Simulation summary

monoclinic ZrO2 (space group P21/c), vanadium (V, which isn't a vacancy) on Zr's site, net spin 1 μB at charge 0 and 2 μB at charge -1 by DD-r²SCAN (remark: the carrier changes its orbital on the way; from an extrapolated curve; such barriers missed their lab check, and real ones can be far lower) => classical capture barrier from the configuration-coordinate curves (electron capture at charge 0) 0.86 eV